First-principles data

4H-silicon carbide, defect pair of a Mg substitutional on Si and an O substitutional on C, 4H host, C-sublattice h site and Si-sublattice k site, -1 charge state, spin-1/2, near-Cs symmetry by r2SCAN on HSE06 geometries => net spin on all the C atoms 0.27 electrons, net spin on all the Mg atoms 0.00 electrons, net spin on all the O atoms 0.03 electrons, net spin on all the Si atoms 0.70 electrons